hybrid DFT (HSE06) gives F on O's site next to interstitial H in HfZrO4 (space group Pc) (polar orthorhombic phase, Hf and Zr in alternate (001) planes, charge +1, spin 1/2, on the O site with 1 Hf and 2 Zr at a mean 2.11 Å, about C1 symmetry, nucleus: O with 2 Zr at 2.02 to 2.22 Å and 1 Hf at 2.08 Å, 2.22 Å from the atom with the most spin) (remark: this charge is never the stable one) a smallest-magnitude principal value of the ¹⁷O hyperfine tensor of -1.22 MHz, a ¹⁷O principal hyperfine coupling constant (middle by magnitude) of -1.66 MHz, a ¹⁷O principal hyperfine coupling constant (largest in magnitude) of -13.0 MHz and a core-polarisation term of the isotropic ¹⁷O HFCC of 2.25 MHz.

PBEsol ΔSCF on r2SCAN+rVV10 geometries gives a surface N atom (bonded to H and Si, and to Ga of the adsorbate; accepting an H bond from N, donating an H bond to N; level with the adsorbate-free surface's top heavy atom) beside the adsorbed product of the step N-H* + GaMe3 → N-GaMe2* + CH4 on β-Si₃N₄(0001) surface with 6.0 NH₂ and 6.0 NH groups per nm² (θ = 0.67 nm⁻²) (remark: its lab check passed, but had no case like this; the product may have lower forms) a N 1s core ionization energy (relative to the vacuum level of the surface with no adsorbate, calibrated using one experimental peak) of 401.09 eV and an E_B(N 1s) − E_B(substrate N 1s) of 0.54 eV.